Simulation summary

| Crystal | Space group | Method | Result |
|---|---|---|---|
| tetragonal Ca4Ag2O | I4/mmm | r²SCAN | unscreened plasma energy of the conduction electrons 3.10 eV; lowest unscreened intraband plasma energy over electric-field directions 1.51 eV; lowest plasmon energy ħω_pl 2.78 eV; energy width of the transparent range above the plasmon 0.00 eV; localised surface plasmon Q factor (−ε_1/ε_2) for 633 nm light 1.0; solar absorptivity of the opaque material 39 % |
| tetragonal Ca5RhAg4 | P4/mmm | r²SCAN | unscreened plasma energy of the conduction electrons 5.08 eV; lowest unscreened intraband plasma energy over electric-field directions 4.95 eV; lowest plasmon energy ħω_pl 10.26 eV; localised surface plasmon Q factor (−ε_1/ε_2) for 633 nm light 1.1; solar absorptivity of the opaque material 29 %; fraction of daylight transmitted by a 10-nm-thick film 46 % |
| trigonal TlCaVCl6 | P312 | HSE | calculated E_gap 2.64 eV |
| tetragonal CaCu2BS4 | I-42m | r²SCAN | real dielectric function ε_1(633 nm) 3.9; imaginary permittivity ε″ at 633 nm 1.6 |
| cubic Mn2TiGa | Fm-3m | r²SCAN | unscreened plasma energy of the conduction electrons 5.23 eV; lowest plasmon energy ħω_pl 7.22 eV; localised surface plasmon Q factor (−ε_1/ε_2) for 633 nm light 0.16; solar absorptivity of the opaque material 43 %; fraction of daylight transmitted by a 10-nm-thick film 30 %; average imaginary part of the interband relative permittivity (800–2500 nm) 24 |
| MnRh6Pd | P4/mmm | r²SCAN | Pd NQCC (absolute value) 32.7 MHz; maximum palladium nuclear quadrupole resonance (NQR) frequency 9.82 MHz |
| KCoC4O4 | C2/c | HSE | calculated direct band gap 5.00 eV; calculated electronic band gap E_g with SOC included 4.99 eV |
| NaSbO2 | C2/c | r2SCAN + SOC | r2SCAN+SOC band gap 1.79 eV |
| monoclinic La4BiPTe2 | P2/m | r2SCAN+rVV10 | total DOS at the Fermi energy calculated with SOC 0.48 per eV per atom |
| orthorhombic ScTaIr2Sb2 | Pmn21 | r²SCAN | calculated SOC-corrected minimum direct gap 1.10 eV |
| orthorhombic MgSb3 | Cmcm | r2SCAN+rVV10 | reflectivity at 450 nm 58 %; reflectivity at 550 nm 63 %; reflectivity at 633 nm 67 %; reflectivity at 650 nm 68 % |
| monoclinic Na3Pb2US6 | C2/m | r²SCAN | VB1–VB2 splitting in the spin channel of the VBM 0.01 eV |
| K3CuMg2F9 | C2/m | r²SCAN | electron effective mass 40.00 m₀ |
| rhombohedral BaCaAsCl | R3m | r2SCAN + SOC | SOC-induced valence-band spin splitting 0.00 meV; conduction-band spin splitting 0.00 meV; conduction-band spin-splitting coefficient α 0.05 eV Å |
| trigonal Hf2Ni3AuAl2 | P3m1 | r²SCAN | nearest-neighbour Ni–Al distance 2.43 Å; nearest-neighbour Hf–Ni distance 2.58 Å; nearest-neighbour Au–Al distance 2.59 Å |
| Ba4OI6 | P63mc | r2SCAN+rVV10 | E above hull 0.0 meV atom⁻¹; cohesive energy of the solid 4.17 eV/atom; ρ 5.10 g/cm3; spin-orbit-corrected formation energy per atom -2.294 eV/atom |